Calculated properties

Compound, System, Method, Remark, Result
a free-standing (001) film of 12 cation layers cut from polar orthorhombic (Pca21) ZrO2, "polar axis c, bare, faces named by its polarization as cut", r2SCAN+rVV10, "not checked against measurements; the film left that phase as it relaxed, and what it became depends on the search", mean cation Bader charge in cation layer 7 (counted from the polarization's positive face) 2.67 e; mean cation Bader charge in cation layer 8 (counted from the polarization's positive face) 2.67 e; mean cation Bader charge in cation layer 9 (counted from the polarization's positive face) 2.67 e; mean cation Bader charge in cation layer 10 (counted from the polarization's positive face) 2.67 e; mean cation Bader charge in cation layer 11 (counted from the polarization's positive face) 2.66 e; mean cation Bader charge in cation layer 12 (counted from the polarization's positive face) 2.58 e
free-standing (011) slab of polar orthorhombic (Pca21) Hf0.5Zr0.5O2 with 8 cation layers, "polar axis c, Hf and Zr in alternate planes, with 4 H2O taken up on each face and 1 × (H⁺ taken off on the positive face and H⁺ added on the negative face) per 37 Å² cell", r2SCAN+rVV10, not checked against measurements, mean cation Bader charge in cation layer 7 (counted from the polarization's positive face) 2.68 e; mean cation Bader charge in cation layer 8 (counted from the polarization's positive face) 2.66 e
a free-standing (100) film of 8 cation layers cut from tetragonal (P42/nmc) HfO2, "indexed on a 3.6 × 3.6 × 5.2 Å cell, with 3 NH3 taken up on each face per 37 Å² cell", r2SCAN+rVV10, not checked against measurements; some molecules are loosely bound and turn easily; sensitive to the arrangement of H, mean cation Bader charge in cation layer 7 (counted from the face with the higher vacuum level) 2.67 e; mean cation Bader charge in cation layer 8 (counted from the face with the higher vacuum level) 2.62 e
"a free-standing (0001) film of 8 cation layers cut from α (corundum, R-3c) Al2O3", "indexed on a 4.8 × 4.8 × 13.0 Å cell, with 2 HF taken up on each face per 20 Å² cell", r2SCAN+rVV10, not checked against measurements; sensitive to the arrangement of H, mean cation Bader charge in cation layer 7 (counted from the face with the higher vacuum level) 2.52 e; mean cation Bader charge in cation layer 8 (counted from the face with the higher vacuum level) 2.52 e
a free-standing (100) film of 10 cation layers cut from rutile (P42/mnm) TiO2, bare, r2SCAN+rVV10, not checked against measurements, mean cation Bader charge in cation layer 7 (counted from the face with the higher vacuum level) 2.36 e; mean cation Bader charge in cation layer 8 (counted from the face with the higher vacuum level) 2.36 e; mean cation Bader charge in cation layer 9 (counted from the face with the higher vacuum level) 2.35 e; mean cation Bader charge in cation layer 10 (counted from the face with the higher vacuum level) 2.28 e
free-standing (110) film of 16 cation layers cut from zinc blende (F-43m) GaN, "indexed on a 4.5 × 4.5 × 4.5 Å cell, bare", r2SCAN+rVV10, not checked against measurements, "mean cation Bader charge in cation layer 7 (counted from the surface, mean of both faces) 1.61 e; mean cation Bader charge in cation layer 8 (counted from the surface, mean of both faces) 1.61 e"
(110) slab in vacuum with 10 cation layers cleaved from bulk rock-salt MgO (space group Fm-3m), "2×2 cell, with 3 H2O taken up on each face per 50 Å² cell", r2SCAN+rVV10, not checked against measurements; sensitive to the arrangement of H, mean cation Bader charge in cation layer 7 (counted from the face with the higher vacuum level) 1.67 e; mean cation Bader charge in cation layer 8 (counted from the face with the higher vacuum level) 1.67 e; mean cation Bader charge in cation layer 9 (counted from the face with the higher vacuum level) 1.67 e; mean cation Bader charge in cation layer 10 (counted from the face with the higher vacuum level) 1.67 e